Calculated properties

With ωB97M-V/SMD//B3LYP-D4 with 12 explicit outer waters plus a DLPNO-CCSD(T) correction found without them, we obtain for the aqueous equilibrium [Sn(H2PO4)(H2O)4]⁺ ⇌ [Sn(HPO4)(H2O)3] + H2O + H⁺ (ligand, in any protonation state: phosphate) (remark: the same calculation in ωB97M-V/SMD missed its lab check; the method's mean absolute error on like measurements is 1.9 log units) an ionisation constant pKa at 25 °C of 1.1.
With DFT (r2SCAN), we obtain for Mg on In's site at the I1 stacking fault on (0001) in InN (indium nitride) (space group P63mc, #186) (defect charge of -1) (remark: not checked against measurements) a dopant segregation energy at the site closest to the fault plane, taken from the side of the polar fault with the lower dopant energy, negative values meaning segregation is favored of 0.094 eV and a minimum segregation energy over sites near the planar fault, for the side of the polar fault on which the defect has the lower energy, negative if bound to the fault of 0.000 eV.
Calculations on the reaction SiHBr2I(g) → SiBr2I(g) + H(g) with ωB97M-V//ωB97X-D3(BJ) (remark: not checked against measurements) yield a 0 K bond dissociation energy of 3.68 eV.
Calculations on the band of the rock of CH3 bonded to N (mixed with the rock of CH3 bonded to C; the lower in wavenumber of 2 such; 6 modes per cell) at the reacting site after the step Si-H* + Hf(NEtMe)4 → Si-Hf(NEtMe)3* + HNEtMe on (111) face of silicon with one hydrogen atom chemisorbed on each outermost atom (supercell cross-section 1.2 nm²) with r2SCAN+rVV10 (remark: not checked against measurements; this method's intensities are noisy on Si and Ge, and weak ones by twofold or more; the product may have lower forms) yield an infrared band strength per cell for out-of-plane polarisation of 12 km/mol.